First-principles data

We ran r²SCAN+U on Ba6Fe4Ga2O21Si3 (P2) and found that its net spin moment is 0.00 μB/atom.
When TiW (Fd-3m) is calculated with G₀W₀@r²SCAN, the G0W0 electron lifetime at 2 eV is 5.2 fs, the inelastic mean free path (IMFP) of 2 eV electrons from G₀W₀ is 3.1 nm, the inelastic mean free path (IMFP) of 5 eV electrons from G₀W₀ is 0.6 nm, the G0W0 hole lifetime at 2 eV is 3.5 fs and the inelastic mean free path (IMFP) of 2 eV holes from G₀W₀ is 0.9 nm.
When CO3Pb (P3221) is calculated with HSE06 with spin-orbit coupling, the single-axis share of the spin texture at the conduction band minimum in HSE06 is 53 %, the HSE06 spin splitting at the conduction band minimum is 39 meV, the HSE06 band-gap energy (SOC included) is 4.42 eV, the VBM spin splitting (HSE06) is 14 meV, the linear spin-splitting coefficient at the conduction band minimum (HSE06) is 0.28 eV Å and the overall single-axis fraction of the CBM spin texture (HSE06) is 43 %. Measurements on CO3Pb (Pnma) find a band gap of 4.4 eV.
When Ba3LaN8Ti2Zr2 (Cm) is calculated with r²SCAN+rVV10, the transparency bandwidth above the lowest plasmon energy is 0.10 eV, the hyperbolic bandwidth is 0.11 eV, the C* (CIE L*C*h) is 6, the perceptual lightness L* is 56, the a* is -3 and the yellowness (b*) is -5.
When CuTi3 (P4/mmm) is calculated with r²SCAN, the largest atomic magnetic moment is 1.16 Bohr magnetons, the μ0M is 0.75 T, the magnitude of the spin polarisation of the Fermi-level density of states is 18 % and the magnetic energy difference ΔE = E_other − EFM (lowest-energy other order) is 34.9 meV per magnetic atom.
We ran r²SCAN on N5Si4 (C2/m) and found that its ΔEf is -1.15 eV/atom.
We ran r²SCAN+U on MnO6PdPt2 (P1) and found that its largest atomic magnetic moment is 3.99 Bohr magnetons and its μ0M is 0.49 T.
We ran r²SCAN on FeNiSi4 (P4/mmm) and found that its shear modulus G is 73 GPa and its Young's modulus E is 194 GPa.
When CsS3ScZn (R3m) is calculated with r²SCAN+rVV10, the mass per unit volume is 4.00 g cm⁻³, the formation energy with respect to competing phases is 60 meV/atom and the cohesion energy is 4.28 eV/atom.
When F2OS (Pmn21) (element: S, hole: whole) is calculated with r²SCAN, the energy of the first peak relative to the first inflection point is 0.6 eV.
We ran r²SCAN on Ni7O8 (Fm-3m) and found that its computed energy gap is 0.98 eV.
We ran r²SCAN on Bi2Cu3O7Pd (P2/m) and found that its shear modulus G is 30 GPa and its Young's modulus E is 84 GPa.